Computed values

HSE06 on r2SCAN+rVV10 geometries run on Pca2₁ HfO2 with 3.12% Sr on cation sites, compensated by vacancies on 1.56% of O sites, film constrained in plane to the (001) net of the polar phase, biaxially strained by +3%, own lowest-energy orientation, alloy modeled by one Hf31SrO63 SQS (remark: not checked against measurements) finished: computed band gap (counting any defect levels) = 5.34 eV
HSE06 (partly with r2SCAN force constants) + T-matrix and Boltzmann transport run on c-In2O3, Nb-for-In substitution, In position of site symmetry C2, defect charge +2, defect density 1E20/cm³, electron-phonon scattering not included (remark: the same calculation in r2SCAN missed its lab check on dopants that give free carriers; the defect's scattering is probably a little low) finished: lattice thermal conductivity at 200 K = 19.1 W/(m K), lattice thermal conductivity at 400 K = 8.69 W/(m K), lattice thermal conductivity at 600 K = 5.94 W/(m K)
BEEF-vdW on rev-vdW-DF2 geometries run on bare Ru(0001) surface, ordered monolayer of the phosphonic acid C12H27O3P (R-PO(OH)2 → RPO3* + H2, R = dodecyl), packing density 4.54 molecules/nm², 2 per supercell (remark: this kind of calculation missed its lab check; such changes were mostly too negative) finished: change in work function on coating = -0.98 eV
r2SCAN run on Rh in Fm-3m, Y solute atom at an Rh lattice site, coherent TB on (111), finished: Bader charge of Y (on the site nearest the fault plane) = 1.57 e, distance from Y to its nearest atom (on the site nearest the fault plane) = 2.75 Å, Bader charge of Y (far from the fault) = 1.58 e, distance from Y to its nearest atom (far from the fault) = 2.744 Å, relaxation volume (far from the fault) = 9.4 Å³
HSE06-D3(BJ) on r2SCAN+rVV10 geometries run on parallel MoSe2 bilayer whose stacking order changes from AbA BcB to AbA CaC as one layer slides over the other, vertical pressure Pz = 1 GPa, site labels in bottom-up order, uppercase anions (remark: not checked against measurements) finished: change in the electrostatic potential step (vacuum above minus below) = 122.0 mV, switchable 2D polarization (half the magnitude of the change in the vertical dipole per area) = 0.540 pC/m
transition-state theory on HSE06-D3(BJ)//r2SCAN+rVV10 with a CCSD(T) cluster correction run on 4H-SiC(000-1), with one H on each top C atom, etch step (*Si)3CH + H2O(g) → (*Si)3C(OH) + H2(g) (H2O replacing H), 0.98 nm² cell (remark: r2SCAN+rVV10 missed its lab check on barriers; a lower path may exist; on the hexagonally stacked one of this polytype's two terraces) finished: log10 of the rate of crossing the barrier in s⁻¹ (from the gas at 1 Torr, per free site, 25 °C) = -74.8, log10 of the rate of crossing the barrier in s⁻¹ (from the gas at 1 Torr, per free site, 250 °C) = -41.5, log10 of the rate of crossing the barrier in s⁻¹ (from the gas at 1 Torr, per free site, 600 °C) = -23.5, log10 of the rate constant of crossing the barrier in s⁻¹ (from the adsorbed state, 25 °C) = -68.6
B3LYP-D4/C-PCM run on intermediate that forms when the F⁻ ion cleaves the In–N bond of an aqueous In(OH)F(H2O)-NHIn(OH)2(H2O) cluster representing InN, 3 further explicit waters, etchant at 1 mol/L, a path on which the metal first binds the new group; at this point: with the bond whole and a new group other than water on the metal finished: In-N distance (bond to the leaving group) = 2.223 Å
r2SCAN+rVV10 run on tetragonal (P42/nmc) Hf0.5Zr0.5O2 with Mg on 3.12% of the cation sites and compensating vacancies on 1.56% of the O sites, clamped to the polar phase's (111) plane at 0% biaxial strain, in its own lowest orientation, one quasi-random Zr16Hf15MgO63 cell finished: mean Bader charge of Mg = 1.77 e, mean Bader charge of Hf = 2.73 e, mean Bader charge of Zr = 2.69 e, mean Bader charge of O = -1.36 e
HSE06 run on monoclinic (P21/c) Hf0.5Zr0.5O2 with La on 18.8% of the cation sites and compensating vacancies on 4.69% of the O sites, stress-free, one quasi-random Hf13Zr13La6O61 cell (remark: not checked against measurements; the monoclinic phase is strongly distorted) finished: computed band gap (counting any defect levels) = 5.25 eV
r2SCAN run on cubic Sc2O3 in Ia-3, Cl-for-O substitution finished: unpaired electrons (charge +1) = 0.0, unpaired electrons (charge 0) = 1, unpaired electrons (charge -1) = 0.0, local moment on the Cl atom (charge 0, in its PAW sphere) = 0.00 μB
B3LYP-D4/C-PCM with no outer waters run on aqueous [MoF(OH)3(H2O)2]⁻, octahedral, quartet finished: O-H bond length of the most positive H = 0.972 Å, zero-point energy = 226.9 kJ/mol, coordination number of Mo = 6
r2SCAN on r2SCAN+rVV10 geometries run on amorphous SiOCN with 11% H (modelled as Si40O40N18C10H14), one Kr atom, at one cell's lowest site, centred 2.8 Å from the nearest atom of the undisturbed glass, closest contact Kr to H 2.80 Å (remark: not checked against measurements; the glass is a bond-switching model) finished: solution energy (from the free gas, negative if bound) = -0.07 eV
HISS + transition-state theory with r2SCAN prefactors run on oxygen vacancy in amorphous indium–gallium–zinc oxide (In:Ga:Zn atomic ratio 1:3:6), independent structural model 7 with 154 atoms (remark: a learned potential made the glass; not checked against measurements) finished: log10 of the defect's diffusivity in cm²/s (at 100 °C, Fermi level at the conduction band minimum, with trapping at charge 0) = -43.0, log10 of the defect's diffusivity in cm²/s (at 200 °C, Fermi level at the conduction band minimum, with trapping at charge 0) = -34.2, log10 of the defect's diffusivity in cm²/s (at 300 °C, Fermi level at the conduction band minimum, with trapping at charge 0) = -28.5, log10 of the defect's diffusivity in cm²/s (at 400 °C, Fermi level at the conduction band minimum, with trapping at charge 0) = -24.5
HSE06 (relaxed in HSE06) run on an O vacancy in amorphous In-Ga oxide (In:Ga = 1:1), 180-atom sample no. 1, Fermi level at the conduction band minimum, against ½O2 (remark: a learned potential made the glass; not checked against measurements; corrected for the glass's own relaxation) finished: formation energy at the most stable site (charge +2) = 1.76 eV
scalar-relativistic MP2 run on isolated neutral O–Hf atom pair, lowest-energy electronic solution found, classical scattering integral over the repulsive part of the pair potential, energy as ECM (remark: not checked against measurements) finished: momentum-transfer cross section (at 100 eV) = 2.68 Å², momentum-transfer cross section (at 300 eV) = 1.70 Å², momentum-transfer cross section (at 1000 eV) = 0.898 Å², momentum-transfer cross section (at 3000 eV) = 0.438 Å²
r2SCAN run on InGaZnO4 in P2/m, Ir-for-Ga substitution, no cation disorder, net spin moment per supercell 1 μB in charge state +3 and 0 μB in charge state +2 (remark: one charge would lose its carrier to a band; such energies were too low in their lab check) finished: vertical emission energy if radiative (electron capture at charge +3) = 1.62 eV, vertical photoionization energy (hole release from charge +3) = 0.17 eV
rev-vdW-DF2 run on the reaction CHCC* → CCC* + H* on Al/Co-terminated CoAl(110) (remark: the program warned about an electronic state) finished: C-H distance in the transition state (breaking bond) = 1.68 Å, magnitude of the transition state's imaginary frequency (rigid slab) = 811 cm-1, net Bader charge on the adsorbate in the transition state = -1.85 e, zero-point correction to the forward barrier = -0.14 eV
RPBE on r2SCAN geometries run on an extra Ta atom in amorphous W2N, relaxed from the largest voids, mean over sites (remark: the same calculation in r2SCAN missed its lab check; a learned potential made the glass; the glass settled further at some sites; a lower path may be missing; some hops end in hardly any well; other atoms move most in some hops; single hops understate the barrier to diffusion) finished: barrier of the easiest single hop = 1.64 eV, solution energy at the easiest hop's saddle (against bulk Ta) = 1.32 eV
HSE06 run on Ga vacancy near the pseudomorphic Al0.5Ga0.5N/GaN(0001) interface, GaN (000-1) N-face against Al0.5Ga0.5N, interface 2, 6.0 Å into Al0.5Ga0.5N, site bonded to 4 N (remark: one site in one model; this method missed its lab check) finished: isotropic N-14 hyperfine coupling of the atom with the most spin (charge state -2) = 31.7 MHz
rev-vdW-DF2 run on anti-aligned van der Waals bilayer of SnS2 with an AbC bottom layer and a CbA top layer, biaxially strained by -2%, stacking written from the bottom layer up, anion sites capitalized (remark: not checked against measurements; sensitive to the choice of valence shells) finished: energy relative to AbC AcB stacking = 74.08 meV per unit cell, interlayer spacing between the facing atomic planes = 3.674 Å
r2SCAN+rVV10 run on θ-TaN(0001), with a full layer of NH in the places of the next N, HfCl4 adsorbed, cell footprint 0.89 nm² (remark: its electronic state is in doubt) finished: change in the cell's dipole moment on adsorption (positive if its positive end points outward) = -1.63 e Å, change in work function on adsorption = 3.32 eV, zero-point correction to the adsorption energy = 0.00 eV, harmonic entropy of adsorption (250 °C, 1 bar) = -186 J/(mol K)
ωB97M-V/SMD//B3LYP-D4 run on aqueous cleavage of the Si-N bond of Si(SiH3)(NH2)2-NHSiH3 (a cluster model of silicon-rich nitride) by H3PO4, plus 3 explicit H2O, etchant conc. 1 M, proceeding associatively (remark: this method missed its lab check; probably overstates the barrier, as another protonated group would leave first; ωB97M-V's Si-N barriers are far below those from measured etch rates) finished: Gibbs energy barrier at 25 °C (largest rise from the reactants or any minimum reached first) = 67.9 kJ/mol, log10 of the Eyring rate per bond in s⁻¹ (25 °C, 1 mol/L of etchant) = 0.9
LDA on r2SCAN+rVV10 geometries run on Ca in place of Hf at the 180° domain wall on (010) in polar orthorhombic (Pca21) Hf0.5Zr0.5O2, with the tetragonal pattern reversed and the polar layers in register, which is locally Pbca, cations ordered in planes that alternate along c, charge -2, defect at (0, 0, 0) of the non-polar parent's cell, one defect per 53 Å² of wall (remark: not checked against measurements; uncorrected for its images' field, which can attract the wall) finished: binding energy to the wall (positive if they attract) = 0.060 eV, size of its energy difference between the two domains = 0.001 eV
ωB97X-D3(BJ) run on gaseous IBr⁺, doublet, cation of: iodine monobromide finished: I-Br distance = 2.357 Å